First-principles data

## Nb₂CdCl₆ (C2/m)
DFT (PBEsol) results
remark: doubtful: it includes the strain energy of another functional's geometry
formation energy per atom: -1.18 eV/atom

## BaAuSi (Pmma)
DFT-LDA results
remark: doubtful: it includes the strain energy of another functional's geometry
formation energy per atom: -0.57 eV/atom

## Na₂HgGeTeSSe₂ (P1)
PET-OMAD-S (machine-learned potential) results
formation energy per atom: -0.53 eV/atom

## ordered In₀.₄Al₀.₆As₀.₈Sb₀.₂ (R3m)
SevenNet-l3i5 (machine-learned potential) results
formation energy per atom: -0.30 eV/atom

## ordered Ge₀.₂₅Si₀.₇₅ (I-42d)
DFT (r2SCAN) results
formation energy per atom: 0.01 eV/atom

## AlGeTe₂ (R-3m)
hybrid DFT (HSE06) results
formation energy per atom: -0.14 eV/atom

## K₂RhO₂F (P-3m1)
WC results
remark: doubtful: it includes the strain energy of another functional's geometry
formation energy per atom: -1.58 eV/atom

## Y₃AlN (Pm-3m)
DFT (PBEsol) results
formation energy per atom: -1.03 eV/atom

## ordered CuIn₀.₅Ga₀.₅S₂ (I-4)
hybrid DFT (HSE06) results
remark: doubtful: it includes the strain energy of another functional's geometry
formation energy per atom: -0.67 eV/atom

## Mg₄HgZnTe₆ (P3m1)
hybrid DFT (HSE06) results
formation energy per atom: -0.83 eV/atom

## MgZn2CdTe4 (Pm)
hybrid DFT (HSE06) results
formation energy per atom: -0.71 eV/atom

## Mo₂PtAg (Pmm2)
hybrid DFT (HSE06) results
remark: doubtful: it includes the strain energy of another functional's geometry
formation energy per atom: 0.17 eV/atom

## ordered Cd₀.₇₅Hg₀.₂₅S₀.₇₅Te₀.₂₅ (Pmm2)
DFT (r2SCAN) results
formation energy per atom: -0.61 eV/atom

## BeAg2GeS4 (I-4)
PET-OMAD-S (machine-learned potential) results
formation energy per atom: -0.46 eV/atom

## Co5IrNi2Si4 (I-42m)
PET-OMat-S (machine-learned potential) results
formation energy per atom: -0.32 eV/atom

## Sr₂ScAlO₆ (Fm-3m)
TM results
formation energy per atom: -2.86 eV/atom

## TiAu₂Ga (P6₃/mmc)
r2SCAN+SOC results
formation energy per atom: -0.33 eV/atom

## CuPdAs (F-43m)
PET-OMat-S (machine-learned potential) results
formation energy per atom: -0.10 eV/atom

## EuIr₃B₂ (P6/mmm)
DFT (PBEsol) results
formation energy per atom: -0.60 eV/atom

## YZn₃Al₄ (P4/mmm)
DFT-LDA results
formation energy per atom: -0.26 eV/atom

## Ca₂AlGaO₅ (Cm)
hybrid DFT (HSE06) results
formation energy per atom: -2.77 eV/atom

## PbB₂Se₄ (I422)
DFT (r2SCAN) results
formation energy per atom: -0.31 eV/atom

## HfZr2 (P-62m)
DFT (PBEsol) results
formation energy per atom: 0.00 eV/atom

## Au2CdSiSe3Te (Cm)
DFT-LDA results
formation energy per atom: -0.16 eV/atom

## SrAuIn₂Ge (I4mm)
PET-OMat-S (machine-learned potential) results
formation energy per atom: -0.48 eV/atom

## BaCu₂P₂ (P4/nmm)
AM05 results
formation energy per atom: -0.54 eV/atom

## Ti₂NbCu (Fm-3m)
SevenNet-0 (machine-learned potential) results
formation energy per atom: 0.03 eV/atom

## InAlO₃ (Cmc2₁)
DFT-LDA results
remark: doubtful: it includes the strain energy of another functional's geometry
formation energy per atom: -2.49 eV/atom

## Y2Rh2PbSi (Imma)
SCAN+rVV10 results
remark: doubtful: it includes the strain energy of another functional's geometry
formation energy per atom: -0.89 eV/atom

## FrK2TaO4 (I-42m)
DFT (r2SCAN) results
formation energy per atom: -2.42 eV/atom

## AgIn₂ (P6₃/mmc)
DFT (r2SCAN) results
formation energy per atom: 0.00 eV/atom

## Al₂P (P-3m1)
DFT (r2SCAN) results
formation energy per atom: 0.16 eV/atom